Relaxed structures from a DFT study of O on Si's site at the triple Shockley stacking fault (5,3) on (0001) in SiC (P63mc); 4H polytype

They can include metastable forms, forms that only their symmetry keeps from distorting, and reference structures, such as a clean host or a free molecule. Many lattices were held, and may come from another functional. Learned potentials proposed many of the starting structures, and made any amorphous part.

A periodic cell with the fault and a point defect at one site (144 C, 1 O and 143 Si atoms), relaxed in r2SCAN:
288
Lattice="9.2277 -5.3276 0 0 10.6552 0 -1.538 -0.8879 30.1988" pbc="T T T"
Si 7.688 -2.665 0.007
Si 3.075 -0.001 0.006
Si 6.15 -0.001 0.006
Si 1.537 2.663 0.007
Si 4.613 2.663 0.007
Si 7.688 2.663 0.007
Si -0.001 5.326 0.007
Si 3.075 5.326 0.007
Si 6.151 5.327 0.007
Si 1.537 7.99 0.007
Si 4.613 7.99 0.007
Si -0.001 10.654 0.007
C 4.608 -2.662 1.9
C 7.684 -2.662 1.9
C -0.006 0.002 1.9
C 3.07 0.001 1.899
C 6.146 0.001 1.899
C 1.532 2.665 1.9
C 4.608 2.665 1.9
C 7.684 2.665 1.899
C -0.006 5.329 1.9
C 3.07 5.329 1.9
C 6.146 5.329 1.9
C 1.532 7.993 1.9
Si 6.145 -3.55 2.525
Si 1.532 -0.886 2.525
Si 4.608 -0.886 2.525
Si 7.683 -0.886 2.526
Si -0.007 1.778 2.526
Si 3.07 1.777 2.525
Si 6.145 1.777 2.525
Si 1.531 4.441 2.526
Si 4.607 4.441 2.525
Si 7.683 4.441 2.525
Si -0.007 7.105 2.525
Si 3.069 7.105 2.525
C 6.141 -3.548 4.412
C 1.527 -0.884 4.412
C 4.603 -0.884 4.412
C 7.678 -0.884 4.413
C -0.011 1.78 4.413
C 3.065 1.779 4.412
C 6.141 1.779 4.412
C 1.526 4.443 4.413
C 4.603 4.443 4.412
C 7.679 4.443 4.412
C -0.012 7.107 4.412
C 3.065 7.108 4.412
Si 7.677 -4.436 5.044
Si 3.065 -1.771 5.044
Si 6.14 -1.771 5.046
Si 1.526 0.893 5.045
Si 4.602 0.892 5.045
Si 7.678 0.892 5.046
Si -0.014 3.557 5.046
Si 3.064 3.556 5.044
Si 6.14 3.555 5.044
Si 1.526 6.22 5.044
Si 4.602 6.219 5.044
Si -0.011 8.884 5.044
C 7.672 -4.434 6.936
C 3.061 -1.767 6.937
C 6.135 -1.769 6.94
C 1.521 0.896 6.937
C 4.598 0.894 6.939
C 7.673 0.895 6.94
C -0.02 3.56 6.94
C 3.058 3.558 6.937
C 6.135 3.556 6.937
C 1.522 6.223 6.936
C 4.598 6.221 6.937
C -0.015 8.886 6.937
Si 6.134 -3.546 7.564
Si 1.523 -0.88 7.563
Si 4.597 -0.88 7.567
Si 7.668 -0.878 7.571
Si -0.019 1.784 7.561
Si 3.059 1.783 7.564
Si 6.134 1.782 7.567
Si 1.519 4.448 7.561
Si 4.596 4.444 7.563
Si 7.672 4.445 7.56
Si -0.016 7.111 7.564
Si 3.059 7.112 7.56
C -0.024 1.786 9.446
C 7.666 4.446 9.445
C 1.514 4.45 9.446
C 3.056 7.116 9.445
C 6.131 -3.544 9.451
C 1.52 -0.876 9.451
C 4.592 -0.877 9.457
C 7.66 -0.874 9.464
C 3.055 1.785 9.451
C 6.129 1.785 9.457
C 4.592 4.446 9.45
C -0.02 7.114 9.451
Si 4.593 -2.655 10.079
Si 7.666 -2.654 10.08
Si -0.025 0.009 10.068
Si 3.057 0.012 10.084
Si 6.118 0.017 10.102
Si 1.514 2.675 10.072
Si 4.591 2.67 10.084
Si 7.669 2.673 10.079
Si -0.023 5.339 10.08
Si 3.053 5.34 10.068
Si 6.129 5.334 10.077
Si 1.519 8.003 10.077
C -0.033 0.007 11.948
C 3.051 5.349 11.948
C 4.593 -2.653 11.966
C 7.663 -2.651 11.967
C 3.05 0.013 11.977
C 6.101 0.026 12.013
C 1.513 2.676 11.953
C 4.587 2.676 11.977
C 7.667 2.672 11.966
C -0.027 5.34 11.967
C 6.127 5.334 11.964
C 1.518 8.006 11.964
Si 7.666 -4.431 12.588
Si 3.057 -1.766 12.597
Si 6.125 -1.764 12.601
Si 1.513 0.904 12.58
Si 7.663 0.9 12.601
Si -0.022 3.562 12.588
Si 3.047 3.562 12.58
Si 6.132 3.559 12.597
Si 1.516 6.228 12.588
Si 4.591 6.224 12.59
Si -0.021 8.891 12.59
Si 4.542 0.927 12.656
C 1.358 0.796 14.403
C 3.064 3.752 14.402
C 7.663 -4.433 14.474
C 3.067 -1.776 14.484
C 6.138 -1.766 14.485
C 7.671 0.891 14.485
C -0.019 3.56 14.475
C 6.145 3.555 14.484
C 1.517 6.232 14.473
C 4.608 6.231 14.477
C -0.018 8.873 14.477
C 4.585 0.902 14.619
Si 6.141 -3.546 15.106
Si 1.532 -0.892 15.103
Si 4.599 -0.911 15.139
Si 7.679 -0.884 15.105
Si -0.013 1.787 15.094
Si 6.162 1.796 15.139
Si 1.52 4.442 15.094
Si 4.612 4.443 15.103
Si 7.686 4.446 15.102
Si -0.013 7.106 15.106
Si 3.066 7.1 15.102
O 3.345 1.616 15.335
C 3.189 1.708 16.924
C 6.169 -3.564 16.992
C 1.553 -0.902 16.988
C 4.636 -0.923 17.01
C 7.702 -0.897 16.99
C 0.017 1.765 16.975
C 6.192 1.771 17.01
C 1.554 4.427 16.975
C 4.631 4.43 16.988
C 7.707 4.432 16.99
C 0.017 7.091 16.992
C 3.089 7.089 16.99
Si 1.582 2.636 17.537
Si 4.632 -2.691 17.631
Si 7.709 -2.673 17.618
Si 0.019 -0.01 17.613
Si 3.103 -0.046 17.616
Si 6.171 -0.013 17.629
Si 4.665 2.66 17.615
Si 7.721 2.658 17.63
Si 0.016 5.312 17.618
Si 3.091 5.313 17.613
Si 6.171 5.318 17.62
Si 1.554 7.977 17.62
C 4.632 -2.68 19.519
C 7.71 -2.675 19.509
C 0.017 -0.012 19.506
C 3.094 -0.013 19.506
C 6.169 -0.012 19.517
C 1.578 2.639 19.46
C 4.632 2.652 19.506
C 7.711 2.654 19.519
C 0.018 5.313 19.509
C 3.093 5.316 19.506
C 6.17 5.316 19.512
C 1.556 7.979 19.512
Si 6.172 -3.564 20.139
Si 1.553 -0.9 20.134
Si 4.631 -0.902 20.138
Si 7.708 -0.901 20.137
Si 0.027 1.764 20.116
Si 3.098 1.761 20.127
Si 6.171 1.765 20.137
Si 1.56 4.419 20.116
Si 4.63 4.43 20.134
Si 7.708 4.43 20.138
Si 0.019 7.09 20.138
Si 3.092 7.09 20.138
C 6.168 -3.561 22.024
C 1.552 -0.898 22.021
C 4.627 -0.898 22.023
C 7.704 -0.898 22.023
C 0.02 1.769 22.01
C 3.091 1.766 22.015
C 6.166 1.767 22.023
C 1.553 4.423 22.01
C 4.628 4.43 22.021
C 7.705 4.431 22.024
C 0.015 7.092 22.024
C 3.09 7.092 22.023
Si 7.707 -4.447 22.646
Si 3.089 -1.786 22.65
Si 1.553 0.879 22.645
Si 4.627 0.879 22.648
Si 0.015 3.541 22.645
Si 3.09 3.541 22.645
Si 6.166 3.544 22.649
Si 1.552 6.201 22.645
Si 4.628 6.206 22.65
Si 0.014 8.869 22.65
Si 6.166 -1.785 22.65
Si 7.703 0.878 22.65
C 7.702 -4.446 24.534
C 3.085 -1.784 24.536
C 6.161 -1.783 24.537
C 1.548 0.881 24.533
C 4.623 0.881 24.535
C 7.699 0.881 24.537
C 0.011 3.544 24.533
C 3.085 3.544 24.533
C 6.162 3.545 24.536
C 1.548 6.205 24.533
C 4.624 6.208 24.536
C 0.01 8.872 24.536
Si 4.623 -2.671 25.168
Si 7.699 -2.67 25.167
Si 0.01 -0.007 25.167
Si 3.084 -0.007 25.167
Si 6.16 -0.006 25.168
Si 1.547 2.657 25.167
Si 4.623 2.657 25.167
Si 7.699 2.657 25.168
Si 0.009 5.32 25.167
Si 3.085 5.32 25.167
Si 6.162 5.322 25.167
Si 1.547 7.983 25.167
C 4.618 -2.668 27.061
C 7.694 -2.668 27.06
C 0.005 -0.004 27.06
C 3.08 -0.004 27.06
C 6.156 -0.004 27.061
C 1.542 2.66 27.06
C 4.618 2.66 27.06
C 7.694 2.66 27.061
C 0.005 5.323 27.06
C 3.08 5.323 27.06
C 6.157 5.324 27.06
C 1.542 7.986 27.06
Si 7.694 -4.443 27.686
Si 3.079 -1.78 27.686
Si 6.156 -1.78 27.686
Si 1.542 0.884 27.686
Si 4.617 0.884 27.686
Si 7.694 0.884 27.686
Si 0.004 3.548 27.686
Si 3.08 3.548 27.686
Si 6.156 3.548 27.686
Si 1.542 6.211 27.686
Si 4.618 6.212 27.686
Si 0.004 8.875 27.686
C 7.689 -4.441 29.573
C 3.075 -1.777 29.572
C 6.152 -1.777 29.573
C 1.538 0.887 29.573
C 4.613 0.886 29.573
C 7.689 0.886 29.573
C 0 3.55 29.573
C 3.075 3.55 29.573
C 6.151 3.55 29.573
C 1.538 6.214 29.573
C 4.613 6.214 29.573
C 0 8.878 29.573

A periodic cell with the fault and a point defect at one site (144 C, 1 O and 143 Si atoms), relaxed in r2SCAN:
288
Lattice="9.2277 -5.3276 0 0 10.6552 0 -1.538 -0.8879 30.1988" pbc="T T T"
Si 4.614 -2.663 0.008
Si 7.69 -2.663 0.008
Si 0 0.001 0.008
Si 3.076 0.001 0.008
Si 6.152 0.001 0.008
Si 1.538 2.665 0.008
Si 4.614 2.665 0.008
Si 7.69 2.665 0.008
Si 0 5.328 0.008
Si 3.076 5.329 0.008
Si 6.152 5.328 0.008
Si 1.538 7.992 0.008
C 4.614 -2.668 1.901
C 7.69 -2.668 1.901
C 0 -0.004 1.901
C 3.076 -0.004 1.901
C 6.152 -0.004 1.901
C 1.538 2.66 1.901
C 4.614 2.66 1.901
C 7.69 2.659 1.901
C 0 5.323 1.901
C 3.076 5.323 1.901
C 6.152 5.323 1.901
C 1.538 7.987 1.901
Si 6.152 -3.557 2.527
Si 1.538 -0.893 2.527
Si 4.614 -0.893 2.527
Si 7.69 -0.893 2.527
Si 0 1.771 2.527
Si 3.076 1.771 2.527
Si 6.152 1.771 2.527
Si 1.538 4.435 2.527
Si 4.614 4.435 2.527
Si 7.69 4.435 2.527
Si 0 7.098 2.527
Si 3.076 7.098 2.527
C 6.151 -3.562 4.414
C 1.538 -0.898 4.414
C 4.613 -0.898 4.414
C 7.69 -0.898 4.414
C 0 1.766 4.413
C 3.075 1.766 4.414
C 6.151 1.766 4.413
C 1.538 4.43 4.414
C 4.613 4.43 4.414
C 7.689 4.43 4.414
C 0 7.093 4.414
C 3.075 7.093 4.414
Si 7.69 -4.45 5.046
Si 3.075 -1.789 5.047
Si 6.152 -1.787 5.046
Si 1.538 0.877 5.046
Si 4.613 0.877 5.046
Si 7.689 0.878 5.046
Si 0.001 3.541 5.046
Si 3.075 3.541 5.047
Si 6.15 3.541 5.046
Si 1.538 6.204 5.048
Si 4.613 6.204 5.048
Si -0.001 8.868 5.046
C 7.69 -4.455 6.939
C 3.075 -1.796 6.941
C 6.152 -1.792 6.938
C 1.538 0.871 6.939
C 4.612 0.871 6.939
C 7.688 0.873 6.939
C 0.002 3.536 6.938
C 3.075 3.536 6.94
C 6.149 3.536 6.938
C 1.537 6.199 6.942
C 4.613 6.199 6.942
C -0.002 8.863 6.937
Si 6.152 -3.568 7.565
Si 1.537 -0.907 7.563
Si 4.613 -0.907 7.563
Si 7.691 -0.905 7.562
Si 0.001 1.76 7.565
Si 3.075 1.759 7.565
Si 6.149 1.76 7.565
Si 1.539 4.423 7.569
Si 4.612 4.423 7.569
Si 7.687 4.423 7.562
Si -0.002 7.087 7.565
Si 3.075 7.082 7.573
C 1.537 -0.913 9.448
C 4.613 -0.912 9.448
C 7.693 -0.91 9.447
C 7.685 4.418 9.446
C 6.153 -3.573 9.452
C 0.003 1.756 9.452
C 3.075 1.755 9.453
C 6.148 1.755 9.452
C 1.538 4.417 9.458
C 4.612 4.417 9.458
C -0.002 7.083 9.452
C 3.075 7.072 9.466
Si 4.614 -2.688 10.082
Si 7.692 -2.685 10.078
Si -0.003 -0.024 10.069
Si 3.075 -0.025 10.074
Si 6.153 -0.024 10.07
Si 1.541 2.642 10.086
Si 4.61 2.642 10.086
Si 7.686 2.643 10.078
Si 0 5.307 10.081
Si 3.075 5.291 10.104
Si 6.151 5.307 10.081
Si 1.537 7.967 10.082
C -0.008 -0.03 11.949
C 6.159 -0.03 11.95
C 4.613 -2.691 11.968
C 7.694 -2.686 11.966
C 3.075 -0.026 11.955
C 1.538 2.637 11.978
C 4.613 2.637 11.978
C 7.685 2.642 11.965
C 0.001 5.306 11.968
C 3.076 5.273 12.015
C 6.15 5.306 11.968
C 1.538 7.964 11.969
Si 7.691 -4.461 12.592
Si 3.076 -1.798 12.59
Si 6.154 -1.799 12.59
Si 1.541 0.86 12.582
Si 4.61 0.86 12.582
Si 7.688 0.866 12.591
Si 0.001 3.532 12.598
Si 6.15 3.532 12.598
Si 1.537 6.188 12.603
Si 4.614 6.188 12.603
Si -0.003 8.856 12.59
Si 3.076 3.472 12.658
C 1.37 0.78 14.404
C 4.782 0.781 14.404
C 7.678 -4.45 14.479
C 3.076 -1.795 14.476
C 6.157 -1.8 14.475
C 7.702 0.878 14.479
C -0.002 3.547 14.486
C 6.154 3.547 14.486
C 1.542 6.2 14.487
C 4.61 6.201 14.487
C -0.006 8.855 14.475
C 3.076 3.523 14.62
Si 6.15 -3.562 15.108
Si 1.543 -0.902 15.096
Si 4.609 -0.902 15.096
Si 7.684 -0.892 15.104
Si -0.004 1.775 15.104
Si 6.156 1.775 15.105
Si 1.513 4.44 15.141
Si 4.639 4.441 15.141
Si 7.696 4.435 15.104
Si 0.002 7.093 15.107
Si 3.076 7.095 15.107
O 3.078 2.09 15.337
C 3.077 1.911 16.926
C 6.152 -3.528 16.994
C 1.539 -0.865 16.977
C 4.613 -0.865 16.977
C 7.686 -0.867 16.992
C -0.002 1.798 16.989
C 6.155 1.798 16.99
C 1.521 4.479 17.012
C 4.632 4.48 17.012
C 7.694 4.461 16.992
C 0 7.127 16.994
C 3.076 7.121 16.992
Si 3.076 0.055 17.538
Si 4.61 -2.64 17.619
Si 7.688 -2.64 17.622
Si 0.004 0.023 17.615
Si 6.149 0.023 17.615
Si 1.514 2.713 17.617
Si 4.639 2.713 17.617
Si 7.693 2.688 17.622
Si -0.012 5.359 17.632
Si 3.076 5.353 17.63
Si 6.165 5.359 17.632
Si 1.542 8.015 17.62
C 4.613 -2.638 19.511
C 7.691 -2.64 19.514
C 0 0.023 19.508
C 3.077 0.049 19.461
C 6.153 0.023 19.508
C 1.538 2.688 19.508
C 4.616 2.688 19.508
C 7.691 2.687 19.514
C -0.003 5.353 19.521
C 3.077 5.351 19.519
C 6.157 5.353 19.521
C 1.541 8.017 19.511
Si 6.152 -3.526 20.14
Si 1.544 -0.856 20.118
Si 4.61 -0.856 20.118
Si 7.689 -0.865 20.14
Si 0 1.797 20.136
Si 3.077 1.804 20.128
Si 6.154 1.797 20.136
Si 1.537 4.464 20.139
Si 4.617 4.464 20.139
Si 7.693 4.462 20.14
Si 0.002 7.129 20.14
Si 3.077 7.128 20.139
C 6.152 -3.531 22.026
C 1.544 -0.864 22.011
C 4.61 -0.864 22.011
C 7.689 -0.868 22.025
C 0.001 1.795 22.023
C 3.077 1.796 22.017
C 6.153 1.795 22.023
C 1.538 4.458 22.025
C 4.616 4.459 22.025
C 7.693 4.46 22.025
C 0.002 7.125 22.026
C 3.077 7.123 22.025
Si 3.077 -1.755 22.646
Si 6.149 -1.754 22.647
Si 1.54 0.907 22.647
Si 4.614 0.907 22.647
Si 3.077 3.57 22.65
Si 0.005 8.901 22.647
Si 7.691 -4.42 22.651
Si 7.691 0.908 22.651
Si 0 3.57 22.651
Si 6.154 3.57 22.651
Si 1.539 6.234 22.652
Si 4.615 6.235 22.652
C 7.691 -4.425 24.538
C 3.077 -1.761 24.535
C 6.151 -1.76 24.535
C 1.54 0.902 24.535
C 4.614 0.902 24.535
C 7.691 0.903 24.538
C 0.001 3.566 24.538
C 3.077 3.565 24.537
C 6.154 3.566 24.538
C 1.539 6.229 24.538
C 4.615 6.229 24.538
C 0.003 8.895 24.535
Si 4.614 -2.65 25.169
Si 7.689 -2.65 25.168
Si 0.002 0.014 25.169
Si 3.077 0.013 25.168
Si 6.152 0.014 25.169
Si 1.539 2.677 25.169
Si 4.615 2.677 25.169
Si 7.692 2.678 25.169
Si 0.001 5.341 25.17
Si 3.077 5.34 25.17
Si 6.153 5.341 25.17
Si 1.54 8.005 25.169
C 4.614 -2.656 27.062
C 7.69 -2.656 27.062
C 0.001 0.008 27.062
C 3.077 0.008 27.062
C 6.152 0.008 27.062
C 1.539 2.671 27.062
C 4.615 2.671 27.062
C 7.691 2.672 27.062
C 0.001 5.335 27.062
C 3.077 5.335 27.063
C 6.153 5.335 27.062
C 1.539 7.999 27.062
Si 7.69 -4.433 27.687
Si 3.077 -1.769 27.688
Si 6.152 -1.769 27.688
Si 1.539 0.895 27.688
Si 4.614 0.895 27.688
Si 7.691 0.895 27.687
Si 0 3.559 27.687
Si 3.077 3.558 27.688
Si 6.153 3.558 27.687
Si 1.539 6.223 27.688
Si 4.614 6.223 27.688
Si 0.001 8.887 27.688
C 7.69 -4.438 29.574
C 3.076 -1.774 29.574
C 6.152 -1.774 29.574
C 1.539 0.89 29.574
C 4.614 0.89 29.574
C 7.69 0.89 29.574
C 0 3.553 29.574
C 3.076 3.554 29.574
C 6.152 3.554 29.574
C 1.539 6.218 29.574
C 4.614 6.217 29.574
C 0.001 8.881 29.574

A periodic cell with the fault and a point defect at one site (144 C, 1 O and 143 Si atoms), relaxed in r2SCAN:
288
Lattice="9.2277 -5.3276 0 0 10.6552 0 -1.538 -0.8879 30.1988" pbc="T T T"
Si 4.614 -2.664 0.007
Si 7.69 -2.664 0.007
Si 0 0 0.007
Si 3.076 0 0.007
Si 6.152 0 0.007
Si 1.538 2.664 0.007
Si 4.614 2.664 0.007
Si 7.69 2.664 0.007
Si 0 5.327 0.008
Si 3.076 5.328 0.007
Si 6.152 5.327 0.007
Si 1.538 7.991 0.007
C 4.614 -2.664 1.9
C 7.69 -2.664 1.9
C 0 0 1.9
C 3.076 0 1.9
C 6.152 0 1.9
C 1.538 2.664 1.9
C 4.614 2.664 1.9
C 7.69 2.664 1.9
C 0 5.328 1.9
C 3.076 5.328 1.9
C 6.152 5.328 1.9
C 1.538 7.991 1.9
Si 6.152 -3.552 2.523
Si 1.538 -0.888 2.523
Si 4.614 -0.888 2.524
Si 7.69 -0.888 2.523
Si 0 1.776 2.523
Si 3.076 1.776 2.523
Si 6.152 1.776 2.524
Si 1.538 4.44 2.523
Si 4.614 4.44 2.523
Si 7.69 4.44 2.523
Si 0 7.104 2.523
Si 3.076 7.104 2.523
C 6.152 -3.552 4.41
C 1.538 -0.888 4.41
C 4.614 -0.888 4.41
C 7.69 -0.887 4.409
C 0 1.776 4.409
C 3.076 1.776 4.41
C 6.152 1.776 4.41
C 1.538 4.44 4.409
C 4.614 4.44 4.41
C 7.69 4.44 4.41
C 0 7.104 4.41
C 3.076 7.104 4.41
Si 7.689 -4.44 5.04
Si 3.076 -1.776 5.041
Si 6.152 -1.776 5.041
Si 1.538 0.888 5.04
Si 4.614 0.888 5.041
Si 7.69 0.888 5.041
Si 0 3.552 5.039
Si 3.076 3.552 5.04
Si 6.152 3.552 5.041
Si 1.538 6.217 5.04
Si 4.614 6.216 5.041
Si 0 8.88 5.041
C 7.688 -4.44 6.932
C 3.076 -1.775 6.934
C 6.152 -1.776 6.933
C 1.538 0.888 6.932
C 4.615 0.888 6.933
C 7.69 0.889 6.933
C 0 3.552 6.93
C 3.076 3.553 6.932
C 6.152 3.552 6.934
C 1.538 6.218 6.932
C 4.613 6.216 6.934
C 0 8.88 6.934
Si 6.151 -3.552 7.558
Si 1.538 -0.887 7.557
Si 4.614 -0.888 7.558
Si 7.691 -0.888 7.555
Si -0.002 1.776 7.552
Si 3.076 1.776 7.554
Si 6.153 1.776 7.558
Si 1.537 4.442 7.552
Si 4.614 4.44 7.557
Si 7.689 4.44 7.559
Si 0 7.105 7.558
Si 3.075 7.104 7.559
C 6.15 -3.552 9.446
C 1.538 -0.887 9.445
C 4.615 -0.889 9.445
C 7.692 -0.889 9.441
C -0.004 1.776 9.436
C 3.075 1.777 9.44
C 6.154 1.776 9.445
C 1.537 4.444 9.436
C 4.614 4.44 9.445
C 7.69 4.441 9.447
C 0 7.106 9.446
C 3.075 7.104 9.447
Si 4.613 -2.665 10.076
Si 7.688 -2.664 10.069
Si 0 0.002 10.069
Si 3.077 0.001 10.068
Si 6.156 -0.002 10.067
Si 1.532 2.668 10.05
Si 4.614 2.663 10.068
Si 7.69 2.666 10.076
Si 0 5.33 10.07
Si 3.074 5.327 10.069
Si 6.151 5.328 10.075
Si 1.538 7.993 10.074
C 1.523 2.673 11.926
C 4.61 -2.668 11.966
C 7.686 -2.665 11.958
C 0.003 0.007 11.961
C 3.076 0.004 11.956
C 6.161 -0.005 11.95
C 4.61 2.662 11.956
C 7.692 2.669 11.966
C -0.001 5.332 11.958
C 3.072 5.322 11.96
C 6.151 5.326 11.964
C 1.539 7.993 11.964
Si 7.689 -4.438 12.587
Si 3.076 -1.771 12.591
Si 6.148 -1.778 12.59
Si 1.544 0.913 12.552
Si 4.615 0.887 12.58
Si 7.69 0.892 12.591
Si 3.058 3.534 12.552
Si 6.148 3.549 12.591
Si -0.01 3.558 12.58
Si 1.537 6.215 12.587
Si 4.608 6.205 12.591
Si 0.006 8.89 12.591
C 4.783 0.79 14.411
C 1.559 1.019 14.437
C 2.973 3.469 14.437
C 7.695 -4.442 14.475
C 3.08 -1.77 14.48
C 6.148 -1.798 14.479
C 7.707 0.902 14.479
C 6.149 3.545 14.479
C -0.03 3.569 14.471
C 1.542 6.212 14.475
C 4.587 6.167 14.479
C 0.029 8.927 14.479
O 2.811 1.929 14.868
Si 6.141 -3.578 15.108
Si 4.612 -0.895 15.119
Si 7.672 -0.878 15.106
Si 1.59 -0.82 15.115
Si -0.017 1.814 15.111
Si 6.157 1.781 15.119
Si 1.496 4.436 15.111
Si 4.581 4.361 15.115
Si 7.692 4.445 15.108
Si 0.017 7.126 15.108
Si 3.073 7.099 15.108
C 6.149 -3.56 16.991
C 1.546 -0.875 16.993
C 4.617 -0.896 17
C 7.685 -0.885 16.992
C -0.003 1.783 16.99
C 6.16 1.777 17
C 1.53 4.439 16.99
C 4.606 4.426 16.993
C 7.692 4.44 16.992
C 0.005 7.11 16.991
C 3.076 7.101 16.992
C 3.08 1.773 17.209
Si 4.615 -2.669 17.628
Si 7.685 -2.663 17.624
Si 0.002 0.007 17.623
Si 3.085 -0.005 17.633
Si 6.15 0.001 17.629
Si 1.534 2.666 17.63
Si 4.622 2.658 17.633
Si 7.694 2.665 17.628
Si -0.003 5.331 17.624
Si 3.071 5.322 17.623
Si 6.149 5.321 17.621
Si 1.542 7.997 17.621
C 4.615 -2.668 19.519
C 7.687 -2.664 19.516
C 0.002 0.002 19.516
C 3.079 -0.014 19.536
C 6.151 0 19.522
C 1.526 2.67 19.532
C 4.627 2.667 19.536
C 7.694 2.665 19.519
C -0.002 5.33 19.516
C 3.075 5.325 19.516
C 6.152 5.326 19.514
C 1.539 7.992 19.514
Si 6.152 -3.554 20.142
Si 1.539 -0.89 20.146
Si 4.616 -0.893 20.149
Si 7.69 -0.888 20.142
Si -0.003 1.778 20.146
Si 3.077 1.775 20.134
Si 6.157 1.776 20.149
Si 1.535 4.441 20.146
Si 4.616 4.44 20.146
Si 7.691 4.44 20.141
Si 0.002 7.104 20.142
Si 3.076 7.102 20.141
C 6.153 -3.553 22.029
C 1.536 -0.889 22.032
C 4.617 -0.89 22.034
C 7.691 -0.889 22.03
C -0.002 1.775 22.032
C 3.076 1.776 22.028
C 6.155 1.774 22.034
C 1.538 4.441 22.032
C 4.614 4.441 22.032
C 7.69 4.439 22.029
C 0.001 7.103 22.029
C 3.076 7.103 22.029
Si 7.69 -4.441 22.657
Si 3.076 -1.776 22.656
Si 6.154 -1.777 22.657
Si 1.539 0.888 22.655
Si 4.614 0.888 22.656
Si 7.692 0.887 22.657
Si 0.001 3.551 22.657
Si 3.076 3.55 22.655
Si 6.152 3.551 22.656
Si 1.539 6.216 22.657
Si 4.614 6.216 22.656
Si -0.001 8.879 22.657
C 7.689 -4.441 24.544
C 3.076 -1.777 24.543
C 6.153 -1.777 24.544
C 1.538 0.887 24.543
C 4.614 0.887 24.543
C 7.691 0.887 24.544
C 0 3.551 24.543
C 3.076 3.551 24.543
C 6.152 3.551 24.543
C 1.538 6.216 24.543
C 4.614 6.216 24.543
C -0.001 8.878 24.543
Si 4.614 -2.664 25.174
Si 7.69 -2.665 25.174
Si 0 -0.001 25.173
Si 3.076 0 25.173
Si 6.152 -0.001 25.173
Si 1.538 2.663 25.173
Si 4.614 2.663 25.173
Si 7.69 2.663 25.174
Si 0.001 5.327 25.174
Si 3.076 5.327 25.173
Si 6.152 5.327 25.174
Si 1.538 7.991 25.174
C 4.614 -2.664 27.066
C 7.69 -2.665 27.066
C 0 -0.001 27.066
C 3.076 -0.001 27.066
C 6.152 -0.001 27.066
C 1.538 2.663 27.066
C 4.614 2.663 27.066
C 7.69 2.663 27.066
C 0 5.327 27.066
C 3.076 5.327 27.066
C 6.152 5.327 27.066
C 1.538 7.991 27.066
Si 7.69 -4.44 27.689
Si 3.076 -1.776 27.689
Si 6.152 -1.776 27.689
Si 1.538 0.887 27.689
Si 4.614 0.887 27.689
Si 7.69 0.887 27.689
Si 0 3.551 27.69
Si 3.076 3.551 27.689
Si 6.152 3.551 27.689
Si 1.538 6.215 27.689
Si 4.614 6.215 27.689
Si 0 8.879 27.689
C 7.69 -4.44 29.576
C 3.076 -1.776 29.575
C 6.152 -1.776 29.575
C 1.538 0.888 29.575
C 4.614 0.888 29.575
C 7.69 0.888 29.575
C 0 3.551 29.576
C 3.076 3.552 29.575
C 6.152 3.552 29.575
C 1.538 6.215 29.575
C 4.614 6.215 29.575
C 0 8.879 29.575
